- rhombohedral BiMg2InO6 (space group R3, No. 146): r2SCAN hole mass in the heaviest direction 3.67 mₑ, density-of-states mass of the holes 13.62 mₑ, holes' distance to the next band at their edge 0.20 eV, holes' least distance to the next band, among the states near their edge 0.00 eV
- NiAs-type NiBi (space group P63/mmc, No. 194): PBEsol volume 18.9 Å³/atom
- Y2NbRu3 (space group R-3m): r2SCAN energy of formation -0.35 eV/atom
- tetragonal Ti3Ga (space group I4/mmm, No. 139): r2SCAN energy of formation -0.33 eV/atom
- sillenite PbBi12O20: an optimally tuned hybrid with spin-orbit coupling calculated band gap 3.08 eV
- 1T-Li2NiO2: r2SCAN calculated least direct gap 2.98 eV
- rhombohedral BaC2 (space group R-3m, No. 166): r2SCAN+rVV10 density 3.80 g/cm³, cohesive energy 5.95 eV/atom; vs observed: BaC2 (I4/mmm): density = 3.9 g/cm³ (X-ray density)
- orthorhombic NaOH: rev-vdW-DF2 density 2.05 g/cm³, energy above competing phases 9 meV/atom; vs observed: density = 2.03 g/cm³
- tetragonal BaSmCuFeO5 (space group P4mm, No. 99): r2SCAN density 6.89 g/cm³, energy above competing phases -28 meV/atom
- LiLa2HO3 (space group Immm): r2SCAN+rVV10 volume 12.3 Å³/atom
- orthorhombic ZnAl2GeN4 (space group Pmn21, No. 31), element: Ge: a learned potential, harmonic, on a structure that the potential relaxed and DFT didn't lowest optical phonon at Γ (negative if imaginary) by a learned potential 144 cm⁻¹, highest phonon at Γ without the LO shift by a learned potential 810 cm⁻¹, lowest phonon among the waves that double the cell (negative if imaginary) by a learned potential 119 cm⁻¹, most imaginary phonon (negative, or 0 if there is none) by a learned potential 0 cm⁻¹, top of the phonon spectrum by a learned potential 907 cm⁻¹, mean phonon frequency by a learned potential 482 cm⁻¹
- monoclinic Na2MoO3S (space group P21/m, No. 11): r2SCAN+rVV10 net moment 0.00 μB/atom
- hexagonal Ba3GaN3 (space group P63/m, No. 176): HSE06 calculated band gap 1.17 eV
- monoclinic BeH (space group C2/m, No. 12): r2SCAN energy of formation 0.13 eV/atom
- tetragonal RbN4Br (space group P4/mmm, No. 123): r2SCAN+rVV10 energy of formation -0.63 eV/atom
- LiMgIrAl (space group F-43m): r2SCAN volume 14.3 Å³/atom
- Tl2Te3 (space group C2/c): r2SCAN lowest optical vibration 20 cm⁻¹, lowest polar vibration 20 cm⁻¹, width of negative permittivity between 30 and 330 cm⁻¹ 1 cm⁻¹
- tetragonal Tl2PdCl4 (space group P4/mmm, No. 123): r2SCAN, of the electrons alone, at long wavelengths birefringence 0.083, refractive index 1.953
- monoclinic Sn5O2(PO4)2 (space group C2, No. 5): r2SCAN energy of formation -1.78 eV/atom
- hexagonal SrHgPb (space group P63/mmc, No. 194): r2SCAN, for the best-conducting or the mean polarisation (remark: above a zero of ε1 at 0.37 eV that is too damped to count) energy of the lowest plasmon for the best-conducting or the mean polarisation 9.89 eV
- monoclinic LiAl(SO4)2 (space group C2/m, No. 12): r2SCAN (remark: without LO-TO splitting) top optical phonon 1327 cm-1
- tetragonal ScZrP2 (space group P4/mmm, No. 123): r2SCAN resistivity at 300 K of a square wire 8 nm wide in r2SCAN 23.5 μΩ cm
- GeO2 (space group I-42d): DD-RSH-CAM with spin-orbit coupling calculated band gap 8.64 eV; vs observed: GeO2 (rutile, P42/mnm): band gap = 4.68 eV
- Mg2B2O5 (space group P-1): r2SCAN electronic permittivity 2.69
- rhombohedral Ba2B3S6I (space group R32, No. 155): HSE06 energy of formation -1.20 eV/atom
- Cu2ZrOI4 (space group Immm): HSE06 calculated band gap 1.04 eV
- tetragonal LiIn2Sb (space group P4/mmm, No. 123): r2SCAN width of the hyperbolic range of photon energy 0.00 eV, chroma C* 2, lightness L* 87, redness a* 2, yellowness b* 0.00, least plasma energy over polarisations 7.24 eV
- CrB-type ScSi: PBEsol phonon-limited resistivity at 300 K 17.3 μΩ cm; vs observed: resistivity = 30 μΩ cm (293 K)
- cubic Sn8P7S (space group Fm-3m, No. 225): r2SCAN density 5.72 g/cm³, energy above competing phases 53 meV/atom, states at Fermi level 0.27 per eV per atom
- monoclinic Rb2W4O13 (space group P21/c, No. 14): r2SCAN volume 14.5 Å³/atom
- tetragonal YbHCl (space group P4/nmm, No. 129): r2SCAN net moment 0.00 μB/atom
- orthorhombic ordered GeAs0.5P1.5 (space group Pnma, No. 62), temperature: 300, bands: hse06, carriers: holes, doping: 19: AMSET without the carriers' screening of phonons (r2SCAN's bands fitted to HSE06's, with spin-orbit coupling) share of polar phonons in the pure crystal's scattering of holes at 300 K 72 %, rate at which polar phonons scatter holes in the pure crystal at 300 K 6.7 per ps, Seebeck coefficient with 10¹⁹ holes per cm³ at 300 K by AMSET 384 μV/K